r2SCAN+U+rVV10 gives Tl3SrMn2Cl9 in P-3m1 an E_f of -1.66 eV per atom.
r2SCAN predicts that La₂PdPt₃Si₄ in P-4m2 has an E_f of -1.16 eV per atom.
r2SCAN gives ZrCu₂Si₂ in I4/mmm an E_f of -0.50 eV per atom.
r2SCAN predicts that SnNbSe₂ in P6₃/mmc has an E_f of -0.76 eV per atom.